Mo(PF3)5(ads) → Mo(PF3)4(ads) + PF3(ads) on Mo(110) / harmonic transition-state theory on rev-vdW-DF2 (remark: this method missed its lab check on barriers; only an estimate, as no saddle converged; a reactant or product has no intact minimum) / log10(k_rev/s⁻¹) at 300 °C, per site at unit coverages 2.4
elementary step CH2C(C)CH* → CH2CC* + CH* over Ru(0001) in the presence of 3.9 preadsorbed CN species per nm², 1.02 nm² of surface per periodic cell / harmonic transition-state theory on RPBE//rev-vdW-DF2 (remark: the layer rearranges into a higher form than its reference, and a lower one may exist) / log10(k_rev/s⁻¹) at 300 °C, per site at unit coverages 5.8
reaction Rh(Me-amd)(CO)2* + O* → Rh(CH3NC(CH3)NCH2)(CO)2* + OH* on Rh(111), Me-amd: N,N'-dimethylacetamidinate / harmonic transition-state theory on r²SCAN+rVV10//rev-vdW-DF2 (remark: the same calculation in rev-vdW-DF2 missed its lab check on barriers; a bond is so stretched that an adsorbate may be little more than its pieces; a ligand is bound by another atom than usual; the slab's lower magnetic state isn't used) / log10(k_rev/s⁻¹) at 300 °C, per site at unit coverages 0.5
formation of Al(CH3CH(CH2)CH3)2I* and TiI3* from Al(CH3CH(CH2)CH3)2* and TiI4* on the Al termination of γ-TiAl(110) / harmonic transition-state theory on rev-vdW-DF2 (remark: this method missed its lab check on barriers; the program warned about an electronic state; close to its periodic image, so may depend on the cell's size; no saddle was found on the path) / log10(k_rev/s⁻¹) at 300 °C, per site at unit coverages 1.5
reaction H2O* + O* → 2 OH* on Si-terminated tetragonal MoSi2(112) / harmonic transition-state theory on optB88-vdW//rev-vdW-DF2 (remark: the same calculation in rev-vdW-DF2 missed its lab check on barriers) / log10(k_rev/s⁻¹) at 300 °C, per site at unit coverages 1.0
reaction Mo((CH3)3CN)N* → MoN* + (CH3)3CN* on Mo/N-terminated β-Mo2N(001) / harmonic transition-state theory on r²SCAN+rVV10//rev-vdW-DF2 (remark: the same calculation in rev-vdW-DF2 missed its lab check on barriers) / log10(k_rev/s⁻¹) at 300 °C, per site at unit coverages 9.6
reaction cyclo[CH2CHCHCHCHCH]* → C6H6* + H* on Si-terminated C49-TiSi2(021) (axes a < c < b) / harmonic transition-state theory on RPBE//rev-vdW-DF2 / log10(k_rev/s⁻¹) at 300 °C, per site at unit coverages 1.6